Simulation summary

* cleavage of the Si–N bond in the silicon nitride model cluster SiF3-NHSiH3 by aqueous OH⁻ in the presence of N(CH3)4⁺, associative reaction path, 1 M etchant as a preformed complex, 3 added explicit waters: ωB97M-V/SMD//B3LYP-D4 (remark: this method missed its lab check; ωB97M-V's Si-N barriers are far below those from measured etch rates) gas-phase electronic part of the Gibbs energy barrier at 25 °C 20.7 kJ/mol, continuum solvation part of the Gibbs energy barrier at 25 °C 51.4 kJ/mol, zero-point part of the Gibbs energy barrier at 25 °C -10.5 kJ/mol, thermal enthalpy part of the Gibbs energy barrier at 25 °C -3.2 kJ/mol, entropic (-TΔS) part of the Gibbs energy barrier at 25 °C 4.9 kJ/mol
* aqueous cleavage of the Si-Si bond of Si(OH)-Si across the dimer of a nine-atom cage cut from Si(100) and capped with H (a cluster model of silicon) by HF, associative pathway, 3 additional explicit waters, etchant concentration 1 mol/L: ωB97M-V/SMD//B3LYP-D4 (remark: this method missed its lab check) gas-phase electronic part of the Gibbs energy barrier at 25 °C 39.4 kJ/mol, continuum solvation part of the Gibbs energy barrier at 25 °C -38.9 kJ/mol, zero-point part of the Gibbs energy barrier at 25 °C 6.3 kJ/mol, thermal enthalpy part of the Gibbs energy barrier at 25 °C 1.1 kJ/mol, entropic (-TΔS) part of the Gibbs energy barrier at 25 °C 48.2 kJ/mol
* aqueous Si–O scission in a Si(OSiH3)F2-OSiH3 cluster used to model SiO2 (H2O as the attacking species, ethylenediamine as the promoter), associative pathway, 3 additional explicit waters, etchant concentration 1 mol/L: ωB97M-V/SMD//B3LYP-D4 (remark: this method missed its lab check) gas-phase electronic part of the Gibbs energy barrier at 25 °C 63.7 kJ/mol, continuum solvation part of the Gibbs energy barrier at 25 °C -12.4 kJ/mol, zero-point part of the Gibbs energy barrier at 25 °C -2.7 kJ/mol, thermal enthalpy part of the Gibbs energy barrier at 25 °C -2.6 kJ/mol, entropic (-TΔS) part of the Gibbs energy barrier at 25 °C 5.3 kJ/mol
* aqueous cleavage of the Sn-O bond of Sn(CH3)(OH)2-OSn(OH)2CH3 (a cluster model of a tin-oxo resist) by acetic acid, 3 additional explicit waters, etchant concentration 1 mol/L, via initial coordination of the entering group to the metal: ωB97M-V/SMD//B3LYP-D4 (remark: this method missed its lab check; rough, as its top isn't a saddle; the metal has fewer neighbors than in many solids, so may react far more easily than its film; the metal may hold too few waters; ωB97M-V's barriers on metals are below measured ones; forms with a further bridge, which can be much lower, were left out) gas-phase electronic part of the Gibbs energy barrier at 25 °C 13.8 kJ/mol, continuum solvation part of the Gibbs energy barrier at 25 °C 13.5 kJ/mol, zero-point part of the Gibbs energy barrier at 25 °C -4.4 kJ/mol, thermal enthalpy part of the Gibbs energy barrier at 25 °C 0.5 kJ/mol, entropic (-TΔS) part of the Gibbs energy barrier at 25 °C -1.5 kJ/mol
* Si-C cleavage by HF(aq) in Si(OH)F2-CH2SiH3 (cluster model for SiC or SiCO), associative pathway, 3 additional explicit waters, etchant concentration 1 mol/L: ωB97M-V/SMD//B3LYP-D4 (remark: this method missed its lab check) gas-phase electronic part of the Gibbs energy barrier at 25 °C 140.7 kJ/mol, continuum solvation part of the Gibbs energy barrier at 25 °C -44.7 kJ/mol, zero-point part of the Gibbs energy barrier at 25 °C 0.0 kJ/mol, thermal enthalpy part of the Gibbs energy barrier at 25 °C 0.3 kJ/mol, entropic (-TΔS) part of the Gibbs energy barrier at 25 °C 50.0 kJ/mol
* H2F3⁻-mediated Si–O bond scission in the SiO2 model cluster Si(OSiH3)3-OH in water, associative pathway, 3 additional explicit waters, etchant concentration 1 mol/L: ωB97M-V/SMD//B3LYP-D4 (remark: this method missed its lab check) gas-phase electronic part of the Gibbs energy barrier at 25 °C -46.2 kJ/mol, continuum solvation part of the Gibbs energy barrier at 25 °C 27.6 kJ/mol, zero-point part of the Gibbs energy barrier at 25 °C 7.9 kJ/mol, thermal enthalpy part of the Gibbs energy barrier at 25 °C -0.1 kJ/mol, entropic (-TΔS) part of the Gibbs energy barrier at 25 °C 59.1 kJ/mol
* aqueous oxidation of the Si-Si bond of Si(OH)-Si across the dimer of a nine-atom cage cut from Si(100) and capped with H (a cluster model of silicon) by H2O2, 3 additional explicit water molecules, 1 M etchant, stepwise oxidation: ωB97M-V/SMD//B3LYP-D4 (remark: this method missed its lab check) gas-phase electronic part of the Gibbs energy barrier at 25 °C 1.3 kJ/mol, continuum solvation part of the Gibbs energy barrier at 25 °C 36.6 kJ/mol, zero-point part of the Gibbs energy barrier at 25 °C -2.7 kJ/mol, thermal enthalpy part of the Gibbs energy barrier at 25 °C -2.5 kJ/mol, entropic (-TΔS) part of the Gibbs energy barrier at 25 °C 59.5 kJ/mol
* HF2⁻ attack on Si(OSiH3)2(SiH3)–H (molecular model of native silicon oxide) in water with rupture of the Si–H bond, associative pathway, 3 additional explicit waters, etchant concentration 1 mol/L: ωB97M-V/SMD//B3LYP-D4 (remark: this method missed its lab check; a lower path may exist) gas-phase electronic part of the Gibbs energy barrier at 25 °C 9.9 kJ/mol, continuum solvation part of the Gibbs energy barrier at 25 °C 26.1 kJ/mol, zero-point part of the Gibbs energy barrier at 25 °C 7.5 kJ/mol, thermal enthalpy part of the Gibbs energy barrier at 25 °C 4.0 kJ/mol, entropic (-TΔS) part of the Gibbs energy barrier at 25 °C 47.1 kJ/mol
* the aqueous cleavage of the Si-O bond of Si(OSi(OH)3)2(OH)-OSi(OH)3 (a cluster model of SiO2) by OH⁻, 3 further explicit waters, etchant at 1 mol/L, associative path: ωB97M-V/SMD//B3LYP-D4 (remark: this method missed its lab check) gas-phase electronic part of the Gibbs energy barrier at 25 °C 47.2 kJ/mol, continuum solvation part of the Gibbs energy barrier at 25 °C 7.4 kJ/mol, zero-point part of the Gibbs energy barrier at 25 °C 4.8 kJ/mol, thermal enthalpy part of the Gibbs energy barrier at 25 °C -3.4 kJ/mol, entropic (-TΔS) part of the Gibbs energy barrier at 25 °C 6.7 kJ/mol
* wet chemical oxidation of the Si-Ge bond in SiGe (cluster model Si(GeH3)(OH)2-GeH3) by ClO⁻ in water, 3 additional explicit water molecules, 1 M etchant, stepwise oxidation: ωB97M-V/SMD//B3LYP-D4 (remark: this method missed its lab check; ωB97M-V's barriers for Ge and SiGe are far above those from measured etch rates) gas-phase electronic part of the Gibbs energy barrier at 25 °C -99.7 kJ/mol, continuum solvation part of the Gibbs energy barrier at 25 °C 65.5 kJ/mol, zero-point part of the Gibbs energy barrier at 25 °C 12.6 kJ/mol, thermal enthalpy part of the Gibbs energy barrier at 25 °C -3.0 kJ/mol, entropic (-TΔS) part of the Gibbs energy barrier at 25 °C 64.7 kJ/mol
* cleavage of the Ge–Ge bond in the Ge cluster model Ge(GeH3)3-GeH3 by aqueous HF2⁻, extra explicit H2O: 3, etchant: 1 mol/L, pathway: direct, no adduct: ωB97M-V/SMD//B3LYP-D4 (remark: this method missed its lab check; ωB97M-V's barriers for Ge and SiGe are far above those from measured etch rates) gas-phase electronic part of the Gibbs energy barrier at 25 °C 105.8 kJ/mol, continuum solvation part of the Gibbs energy barrier at 25 °C 31.3 kJ/mol, zero-point part of the Gibbs energy barrier at 25 °C -15.0 kJ/mol, thermal enthalpy part of the Gibbs energy barrier at 25 °C 5.2 kJ/mol, entropic (-TΔS) part of the Gibbs energy barrier at 25 °C 42.3 kJ/mol
* oxidation of the Ge–H bond in GeH3-H by HO2⁻ in water, 3 extra explicit waters, c(etchant) = 1 mol/L, oxidation in one step: ωB97M-V/SMD//B3LYP-D4 (remark: this method missed its lab check; probably too high, as this functional overestimates saddles with a long O-O bond; ωB97M-V's barriers for Ge and SiGe are far above those from measured etch rates) gas-phase electronic part of the Gibbs energy barrier at 25 °C 88.1 kJ/mol, continuum solvation part of the Gibbs energy barrier at 25 °C 17.6 kJ/mol, zero-point part of the Gibbs energy barrier at 25 °C -3.7 kJ/mol, thermal enthalpy part of the Gibbs energy barrier at 25 °C 1.7 kJ/mol, entropic (-TΔS) part of the Gibbs energy barrier at 25 °C 35.7 kJ/mol
* F⁻-induced scission of the Zr–O bond of Zr(OH)3-OSi(OH)3 (a model cluster for Zr silicate) in water, 3 additional explicit waters, etchant concentration 1 mol/L, via initial coordination of the entering group to the metal: ωB97M-V/SMD//B3LYP-D4 (remark: this method missed its lab check; the metal has fewer neighbors than in many solids, so may react far more easily than its film; the metal may hold too few waters; ωB97M-V's barriers on metals are below measured ones; forms with a further bridge, which can be much lower, were left out) gas-phase electronic part of the Gibbs energy barrier at 25 °C 25.1 kJ/mol, continuum solvation part of the Gibbs energy barrier at 25 °C 27.2 kJ/mol, zero-point part of the Gibbs energy barrier at 25 °C -3.0 kJ/mol, thermal enthalpy part of the Gibbs energy barrier at 25 °C -2.7 kJ/mol, entropic (-TΔS) part of the Gibbs energy barrier at 25 °C 4.1 kJ/mol
* wet chemical oxidation of the Ge-Si bond in SiGe (cluster model GeH2(SiH3)-SiH3) by ClO⁻ in water, 3 extra explicit waters, c(etchant) = 1 mol/L, oxidation in one step: ωB97M-V/SMD//B3LYP-D4 (remark: this method missed its lab check; ωB97M-V's barriers for Ge and SiGe are far above those from measured etch rates) gas-phase electronic part of the Gibbs energy barrier at 25 °C -60.9 kJ/mol, continuum solvation part of the Gibbs energy barrier at 25 °C 51.1 kJ/mol, zero-point part of the Gibbs energy barrier at 25 °C 10.3 kJ/mol, thermal enthalpy part of the Gibbs energy barrier at 25 °C -2.2 kJ/mol, entropic (-TΔS) part of the Gibbs energy barrier at 25 °C 59.0 kJ/mol
* aqueous cleavage of the Si-N bond of Si(NH2)2-NH in the ring Si(NH2)2NH(SiH2NH) (a cluster model of silicon nitride) by water, microsolvated by 3 additional waters, in pure water, associative channel: ωB97M-V/SMD//B3LYP-D4 (remark: this method missed its lab check; ωB97M-V's Si-N barriers are far below those from measured etch rates) gas-phase electronic part of the Gibbs energy barrier at 25 °C 47.9 kJ/mol, continuum solvation part of the Gibbs energy barrier at 25 °C -22.1 kJ/mol, zero-point part of the Gibbs energy barrier at 25 °C 4.2 kJ/mol, thermal enthalpy part of the Gibbs energy barrier at 25 °C -1.1 kJ/mol, entropic (-TΔS) part of the Gibbs energy barrier at 25 °C 44.6 kJ/mol
* water-induced Si–O bond rupture facilitated by aqueous H2SO4 in the organosilicate low-k model compound Si(CH3)3-OSiH3, associative reaction path, 1 M etchant as a preformed complex, 3 added explicit waters: ωB97M-V/SMD//B3LYP-D4 (remark: this method missed its lab check) gas-phase electronic part of the Gibbs energy barrier at 25 °C 6.3 kJ/mol, continuum solvation part of the Gibbs energy barrier at 25 °C 25.4 kJ/mol, zero-point part of the Gibbs energy barrier at 25 °C 4.4 kJ/mol, thermal enthalpy part of the Gibbs energy barrier at 25 °C 2.1 kJ/mol, entropic (-TΔS) part of the Gibbs energy barrier at 25 °C 49.1 kJ/mol
* Si-N cleavage reaction in silicon nitride wet etching by aqueous H2PO4⁻ (model cluster Si(NHSiH3)3-NH2), associative pathway, 3 additional explicit waters, etchant concentration 1 mol/L: ωB97M-V/SMD//B3LYP-D4 (remark: this method missed its lab check; ωB97M-V's Si-N barriers are far below those from measured etch rates) gas-phase electronic part of the Gibbs energy barrier at 25 °C -109.5 kJ/mol, continuum solvation part of the Gibbs energy barrier at 25 °C 70.4 kJ/mol, zero-point part of the Gibbs energy barrier at 25 °C 17.7 kJ/mol, thermal enthalpy part of the Gibbs energy barrier at 25 °C -1.9 kJ/mol, entropic (-TΔS) part of the Gibbs energy barrier at 25 °C 60.2 kJ/mol
* OH⁻-mediated Ge–Sn bond scission in the GeSn model cluster GeH3-SnH3 in water, extra explicit H2O: 3, etchant: 1 mol/L, pathway: direct, no adduct: ωB97M-V/SMD//B3LYP-D4 (remark: this method missed its lab check) gas-phase electronic part of the Gibbs energy barrier at 25 °C -15.3 kJ/mol, continuum solvation part of the Gibbs energy barrier at 25 °C 76.9 kJ/mol, zero-point part of the Gibbs energy barrier at 25 °C -3.7 kJ/mol, thermal enthalpy part of the Gibbs energy barrier at 25 °C -0.7 kJ/mol, entropic (-TΔS) part of the Gibbs energy barrier at 25 °C 49.1 kJ/mol
* rupture of the Ge–H bond of the Ge model cluster GeH(GeH3)2–H by HF(aq), no further explicit waters, etchant at 1 mol/L, direct path with no adduct: ωB97M-V/SMD//B3LYP-D4 (remark: this method missed its lab check; ωB97M-V's barriers for Ge and SiGe are far above those from measured etch rates) gas-phase electronic part of the Gibbs energy barrier at 25 °C 174.0 kJ/mol, continuum solvation part of the Gibbs energy barrier at 25 °C -33.9 kJ/mol, zero-point part of the Gibbs energy barrier at 25 °C -0.2 kJ/mol, thermal enthalpy part of the Gibbs energy barrier at 25 °C -1.1 kJ/mol, entropic (-TΔS) part of the Gibbs energy barrier at 25 °C 30.4 kJ/mol
* the aqueous cleavage of the Sn-O bond of Sn(CH3)(OH)2-OSn(OH)2CH3 (a cluster model of a tin-oxo resist) by HF, 3 further explicit waters, etchant at 1 mol/L, a path on which the metal first binds the new group: ωB97M-V/SMD//B3LYP-D4 (remark: this method missed its lab check; the metal has fewer neighbors than in many solids, so may react far more easily than its film; the metal may hold too few waters; ωB97M-V's barriers on metals are below measured ones; forms with a further bridge, which can be much lower, were left out) gas-phase electronic part of the Gibbs energy barrier at 25 °C 74.1 kJ/mol, continuum solvation part of the Gibbs energy barrier at 25 °C -27.9 kJ/mol, zero-point part of the Gibbs energy barrier at 25 °C -5.2 kJ/mol, thermal enthalpy part of the Gibbs energy barrier at 25 °C -6.2 kJ/mol, entropic (-TΔS) part of the Gibbs energy barrier at 25 °C 12.2 kJ/mol
* Y silicate Y-O scission by HF with H3O⁺ (aqueous, cluster model Y(OH)2(H2O)-OSi(OH)3), 1 M pre-complexed etchant, +3 explicit H2O, new metal-ligand bond forms first: ωB97M-V/SMD//B3LYP-D4 (remark: this method missed its lab check; the metal has fewer neighbors than in many solids, so may react far more easily than its film; the metal may hold too few waters; ωB97M-V's barriers on metals are below measured ones; forms with a further bridge, which can be much lower, were left out) gas-phase electronic part of the Gibbs energy barrier at 25 °C 79.8 kJ/mol, continuum solvation part of the Gibbs energy barrier at 25 °C -38.3 kJ/mol, zero-point part of the Gibbs energy barrier at 25 °C 4.2 kJ/mol, thermal enthalpy part of the Gibbs energy barrier at 25 °C -5.5 kJ/mol, entropic (-TΔS) part of the Gibbs energy barrier at 25 °C 11.5 kJ/mol
* aqueous Si–N bond cleavage in Si(NH2)2F-NHSiH3 (Si3N4 cluster model) by H2O with the assistance of H3PO4, associative pathway, 3 additional explicit waters, etchant concentration 1 mol/L: ωB97M-V/SMD//B3LYP-D4 (remark: this method missed its lab check; probably overstates the barrier, as another protonated group would leave first; ωB97M-V's Si-N barriers are far below those from measured etch rates) gas-phase electronic part of the Gibbs energy barrier at 25 °C 92.0 kJ/mol, continuum solvation part of the Gibbs energy barrier at 25 °C 3.0 kJ/mol, zero-point part of the Gibbs energy barrier at 25 °C -4.9 kJ/mol, thermal enthalpy part of the Gibbs energy barrier at 25 °C -0.2 kJ/mol, entropic (-TΔS) part of the Gibbs energy barrier at 25 °C -0.1 kJ/mol
* Zr–O bond cleavage in Zr(OH)3-OZr(OH)3 (a cluster model of ZrO2) by H3PO4 in aqueous solution, 3 additional explicit waters, etchant concentration 1 mol/L, via initial coordination of the entering group to the metal: ωB97M-V/SMD//B3LYP-D4 (remark: this method missed its lab check; the metal has fewer neighbors than in many solids, so may react far more easily than its film; the metal may hold too few waters; ωB97M-V's barriers on metals are below measured ones; forms with a further bridge, which can be much lower, were left out) gas-phase electronic part of the Gibbs energy barrier at 25 °C 3.6 kJ/mol, continuum solvation part of the Gibbs energy barrier at 25 °C 61.3 kJ/mol, zero-point part of the Gibbs energy barrier at 25 °C 0.7 kJ/mol, thermal enthalpy part of the Gibbs energy barrier at 25 °C -9.8 kJ/mol, entropic (-TΔS) part of the Gibbs energy barrier at 25 °C 19.6 kJ/mol
* HF2⁻-induced rupture of the Si–Cl bond of SiCl2(OH)-Cl in aqueous media, associative pathway, 3 additional explicit waters, etchant concentration 1 mol/L: ωB97M-V/SMD//B3LYP-D4 (remark: this method missed its lab check) gas-phase electronic part of the Gibbs energy barrier at 25 °C -99.1 kJ/mol, continuum solvation part of the Gibbs energy barrier at 25 °C 67.1 kJ/mol, zero-point part of the Gibbs energy barrier at 25 °C 8.9 kJ/mol, thermal enthalpy part of the Gibbs energy barrier at 25 °C 0.1 kJ/mol, entropic (-TΔS) part of the Gibbs energy barrier at 25 °C 53.5 kJ/mol